Calculated properties

HSE predicts that a defect pair of a Sb substitutional on Sn and a vacant Sn site in rutile SnO$_{2}$ (P4$_{2}$/mnm) (most favourable atomic arrangement for each defect charge) (remark: the supercell may bias an open shell's anisotropy; not checked against measurements) has a Fermi level above E$_{V}$ at which the stable charge state changes between -2 and -3, for a hydrostatic volume change of -1.5% of 2.140 eV, a Fermi level above E$_{V}$ at which the stable charge state changes between -2 and -3, for a hydrostatic volume change of +1.5% of 2.096 eV, an ε(-2/-3) − E$_{VBM}$ at -2% biaxial (001) strain of 2.146 eV, an ε(-2/-3) − E$_{VBM}$ at +2% biaxial (001) strain of 2.104 eV, a (-2/-3) charge transition level above the VBM at -1% strain under uniaxial stress along [100], most favorable defect orientation of 2.131 eV and a (-2/-3) charge transition level above the VBM at +1% strain under uniaxial stress along [100], most favorable defect orientation of 2.126 eV.
HSE gives a defect pair of a C substitutional on P and a P-on-In antisite defect in ZB InP (most favourable atomic arrangement for each defect charge) a Fermi level above E$_{V}$ at which the stable charge state changes between 0 and -1, for a hydrostatic volume change of -1.5% of 1.383 eV, a Fermi level above E$_{V}$ at which the stable charge state changes between 0 and -1, for a hydrostatic volume change of +1.5% of 1.265 eV, a thermodynamic transition level 0/-1 above the valence band edge for -2% biaxial strain on (001), in the most stable defect orientation of 1.286 eV, a thermodynamic transition level 0/-1 above the valence band edge for +2% biaxial strain on (001), in the most stable defect orientation of 1.071 eV, a (0/-1) charge transition level above the VBM at -1% strain under uniaxial stress along [110], most favorable defect orientation of 1.292 eV and a (0/-1) charge transition level above the VBM at +1% strain under uniaxial stress along [110], most favorable defect orientation of 1.296 eV.
HSE predicts that a defect pair of a Be substitutional on Si and a N substitutional on C in 4H-SiC (P6$_{3}$mc) (most favourable atomic arrangement for each defect charge) (remark: not checked against measurements) has a Fermi level above E$_{V}$ at which the stable charge state changes between 0 and -1, for a hydrostatic volume change of -1.5% of 0.545 eV, a Fermi level above E$_{V}$ at which the stable charge state changes between 0 and -1, for a hydrostatic volume change of +1.5% of 0.557 eV, an ε(0/-1) − E$_{VBM}$ at -2% biaxial (001) strain of 0.503 eV, an ε(0/-1) − E$_{VBM}$ at +2% biaxial (001) strain of 0.487 eV, a (0/-1) charge transition level above the VBM at -1% strain under uniaxial stress along [100], most favorable defect orientation of 0.506 eV and a (0/-1) charge transition level above the VBM at +1% strain under uniaxial stress along [100], most favorable defect orientation of 0.539 eV.
HSE gives interstitial Ta in monoclinic HfO$_{2}$ (P2$_{1}$/c) (most favourable atomic arrangement for each defect charge) (remark: the supercell may bias an open shell's anisotropy; not checked against measurements) a Fermi level above E$_{V}$ at which the stable charge state changes between +1 and 0, for a hydrostatic volume change of -1.5% of 4.619 eV, a Fermi level above E$_{V}$ at which the stable charge state changes between +1 and 0, for a hydrostatic volume change of +1.5% of 4.652 eV, an ε(+1/0) − E$_{VBM}$ at -2% biaxial (001) strain of 4.816 eV, an ε(+1/0) − E$_{VBM}$ at +2% biaxial (001) strain of 4.529 eV, a CTL (+1/0) referenced to the valence band edge at -1% strain, uniaxial loading along [100] of 4.685 eV and a CTL (+1/0) referenced to the valence band edge at +1% strain, uniaxial loading along [100] of 4.573 eV.